Calculated properties

According to GGA-PBEsol, a nanosheet of PtS<sub>2</sub>Se<sub>6</sub>Sn<sub>3</sub> has an alloy formation energy referenced to the corresponding Pt<sub>2</sub>SSe<sub>3</sub> and Sn<sub>2</sub>SSe<sub>3</sub> sheets of -13.2 meV/atom. According to HSE03, a nanosheet of PtSSe<sub>3</sub>Sn (remark: doubtful: it includes the strain energy of another functional's geometry) has an alloy formation energy referenced to the corresponding Pt<sub>2</sub>SSe<sub>3</sub> and Sn<sub>2</sub>SSe<sub>3</sub> sheets of -11.35 meV/atom.